When the aqueous cleavage of the Si-N bond of Si(NHSiH3)F2-NHSiH3 (a cluster model of silicon nitride) by OH⁻ (3 further explicit waters, etchant at 1 mol/L, associative path) is calculated with r²SCAN-D4/SMD//B3LYP-D4 (remark: this method missed its lab check; ωB97M-V's Si-N barriers are far below those from measured etch rates), the Gibbs free energy of activation ΔG‡ at 25 °C for the greatest climb from the reactants or any previously reached minimum is 43.4 kJ mol⁻¹ and the log10 of the pseudo-first-order Eyring rate constant per bond in s⁻¹ at 25 °C and 1 mol/L etchant is 5.2. We ran LC-ωPBE-D3(BJ)/SMD//B3LYP-D4 on the aqueous cleavage of the Si-H bond of Si(OH)3-H by HF2⁻ (3 further explicit waters, etchant at 1 mol/L, associative path) (remark: this method missed its lab check) and found that its Gibbs free energy of activation ΔG‡ at 25 °C for the greatest climb from the reactants or any previously reached minimum is 63.9 kJ mol⁻¹ and its log10 of the pseudo-first-order Eyring rate constant per bond in s⁻¹ at 25 °C and 1 mol/L etchant is 1.6. When the aqueous cleavage of the Hf-N bond of Hf(OH)3-NHHf(OH)3 (a cluster model of the oxidised surface of a nitride of Hf) by H3PO4 (3 further explicit waters, etchant at 1 mol/L, an alternative to the lowest path found, a path on which the metal first binds the new group) is calculated with ωB97M-V/SMD//B3LYP-D4 (remark: this method missed its lab check; rough, as a constrained structure stands in for a saddle; the metal has fewer neighbors than in many solids, so may react far more easily than its film; the metal may hold too few waters; ωB97M-V's barriers on metals are below measured ones; forms with a further bridge, which can be much lower, were left out), the Gibbs free energy of activation ΔG‡ at 25 °C for the greatest climb from the reactants or any previously reached minimum is 67.6 kJ mol⁻¹. We ran ωB97M-V/SMD//B3LYP-D4 on acid hydrolysis of the Si–N bond in the silicon nitride cluster model Si(NH2)3-NHSiF3 by H3O⁺ in aqueous solution (3 additional explicit water molecules, 1 M etchant, associative mechanism) (remark: this method missed its lab check; probably overstates the barrier, as another protonated group would leave first; ωB97M-V's Si-N barriers are far below those from measured etch rates) and found that its Gibbs free energy of activation ΔG‡ at 25 °C for the greatest climb from the reactants or any previously reached minimum is 109.8 kJ mol⁻¹ and its log10 of the pseudo-first-order Eyring rate constant per bond in s⁻¹ at 25 °C and 1 mol/L etchant is -6.4. We ran PBE0-D3(BJ)/SMD//B3LYP-D4 on the cleavage of the In–As bond by HBr in water for the In(OH)2(H2O)-AsH2 cluster model of InAs (microsolvated by 3 additional H2O, c(preassociated etchant) = 1 mol/L, entering ligand first adds to the metal center) (remark: this method missed its lab check; the metal has fewer neighbors than in many solids, so may react far more easily than its film; the metal may hold too few waters; ωB97M-V's barriers on metals are below measured ones) and found that its Gibbs free energy of activation ΔG‡ at 25 °C for the greatest climb from the reactants or any previously reached minimum is 93.8 kJ mol⁻¹ and its log10 of the pseudo-first-order Eyring rate constant per bond in s⁻¹ at 25 °C and 1 mol/L preassociated etchant is -3.6. We ran ωB97M-V/SMD//B3LYP-D4 on the aqueous cleavage of the Si-N bond of Si(OH)3-NHSiF3 (a cluster model of silicon nitride) by acid hydrolysis with H3O⁺ (3 further explicit waters, etchant at 1 mol/L, associative path) (remark: this method missed its lab check; probably too high, as the hydronium must stay beside the bond; ωB97M-V's Si-N barriers are far below those from measured etch rates) and found that its Gibbs free energy of activation ΔG‡ at 25 °C for the greatest climb from the reactants or any previously reached minimum is 81.0 kJ mol⁻¹, its log10 of the pseudo-first-order Eyring rate constant per bond in s⁻¹ at 25 °C and 1 mol/L etchant is -1.4 and its common logarithm of the per-bond second-order rate constant k2 in L mol⁻¹ s⁻¹ (Eyring theory, 25 °C, infinite dilution) is -1.4. We ran PBE0-D3(BJ)/SMD//B3LYP-D4 on the aqueous cleavage of the Si-H bond of Si(SiH3)3-H (a cluster model of silicon) by water (helped by ethylenediamine) (3 additional explicit water molecules, 1 M etchant, associative mechanism) (remark: this method missed its lab check) and found that its Gibbs free energy of activation ΔG‡ at 25 °C for the greatest climb from the reactants or any previously reached minimum is 83.2 kJ mol⁻¹ and its log10 of the pseudo-first-order Eyring rate constant per bond in s⁻¹ at 25 °C and 1 mol/L etchant is -1.8. When the aqueous reaction Si(NHSiH3)2F-NHSiH3 + NH2O⁻ (Si–N scission, SiN_x cluster model) (3 additional explicit water molecules, 1 M etchant, associative mechanism) is calculated with ωB97M-V/C-PCM//B3LYP-D4 (remark: this method missed its lab check; ωB97M-V's Si-N barriers are far below those from measured etch rates), the Gibbs free energy of activation ΔG‡ at 25 °C for the greatest climb from the reactants or any previously reached minimum is 59.4 kJ mol⁻¹ and the log10 of the pseudo-first-order Eyring rate constant per bond in s⁻¹ at 25 °C and 1 mol/L etchant is 2.4.